First-principles data

SrCaCu4O4 (space group I-4m2), +4.5% shear strain between [100] and [001]; HSE06 (remark: doubtful: the cells may differ in a second way, such as a distortion that only some of them made, so their differences needn't come from the stated change); average electron effective mass 0.36 m_0
BiBr3 (space group P21/c), +1% uniaxial strain along [010]; rev-vdW-DF2; average electron effective mass 0.60 m_0
AlTaN2O (space group P4mm, no. 99), at 10 GPa; r2SCAN; average electron effective mass 0.53 m_0
cubic double perovskite ScPb2TaO6, at 3 GPa; PBEsol; average electron effective mass 0.26 m_0
CdZnSnSe4 (space group I-4, no. 82); HSE06; average electron effective mass 0.16 m_0
SrTiV2O8 (space group P-3m1, no. 164); PBEsol; average electron effective mass 1.03 m_0
C10H8Cl2F2N2Pt (space group P-1, no. 2), at 0.5 GPa; r2SCAN+D3(BJ)-ATM+SOC; average electron effective mass 2.29 m_0
MgTiBr6 (space group R-3, no. 148); r2SCAN (remark: doubtful); average electron effective mass 2.35 m_0
Al6Si5 (space group R-3c, no. 167), -1% [0001] uniaxial strain; HSE06; average electron effective mass 0.37 m_0
Al8C2S7O (space group Cm); PBEsol; average electron effective mass 0.32 m_0
C17H15PO4 (space group P1); rVV10 (remark: doubtful: the cell isn't fully relaxed); average electron effective mass 3.57 m_0
YScO4 (space group Cm); rSCAN; average electron effective mass 1.58 m_0
C12H12N2Te2 (space group P-1, no. 2); GLLB-SC; average electron effective mass 1.33 m_0
Hf2N2O (space group C2/m, no. 12), biaxially strained by -2% in the (001) plane; PBEsol; average electron effective mass 1.47 m_0
Pb2STe (space group R3m, no. 160), +1% equibiaxial strain in (0001), other strain components zero; PBEsol (remark: doubtful); average electron effective mass 0.13 m_0
Sr2Ba2Mg2P2BiSb (space group Cm, no. 8); r2SCAN (remark: doubtful); average electron effective mass 0.23 m_0
Cs2InSb (space group P2_1/m, no. 11), -0.5% [010] uniaxial strain; AM05 (remark: doubtful); average electron effective mass 0.59 m_0
Mg2SnO4 (space group C2/m, no. 12); mTASK; average electron effective mass 0.38 m_0
K6GaBAs4 (space group C2); r2SCAN; average electron effective mass 0.38 m_0
KScC2O6 (space group R-3, no. 148), constrained to the KTlC2O6 lattice; r2SCAN; average electron effective mass 1.43 m_0
Mg4HgPbSe4Te2 (space group Cm, no. 8), biaxially strained by +1.5% in the (010) plane; LDA; average electron effective mass 0.21 m_0
Rb2BaSiSe4 (space group I-42m, no. 121); PBEsol+D3; average electron effective mass 0.27 m_0
Ge2H6O2S (space group Cmcm, no. 63), -2.25% uniaxial deformation along [010], cell otherwise fixed; HSE06+D3; average electron effective mass 0.76 m_0
orthorhombic Sb2S3; LDA; average electron effective mass 0.40 m_0